Computed values

Q: What does r2SCAN+rVV10 give for HfW₂CN₂ (#156) (remark: doubtful: it includes the strain energy of another functional's geometry)?
A: The formation energy per atom is -0.51 eV atom⁻¹.